Computed values

Calculations on InAs (F-43m) with 6.25% of the In atoms replaced by Zn (1.1×10²¹ cm⁻³) (periodic dopant array, charge state q = 0, cell fixed to the undoped r2SCAN+rVV10 lattice, no SOC) with TASK on r2SCAN geometries (remark: the same calculation in HSE06 missed its lab check) yield a rigid-band blue shift of the absorption edge of the undoped host at the same hole density of 0.574 eV, a m_opt (pristine host, rigid-band model, equal hole density) of 0.484 m₀ and an unscreened Drude plasma frequency of the pure host with equivalent rigid-band hole doping of 1.78 eV. With scalar-relativistic ωB97M-V, we obtain for a two-atom system of uncharged Ti and Ru in free space (lowest-lying state found, measured from the free-atom dissociation limit) (remark: not checked against measurements) an interaction energy at a separation of 1.2 Å of 30.29 eV, an interaction energy at a separation of 1.3 Å of 14.94 eV, an interaction energy at a separation of 1.4 Å of 5.824 eV, an interaction energy at a separation of 1.5 Å of 0.670 eV and an interaction energy at a separation of 1.6 Å of -2.017 eV.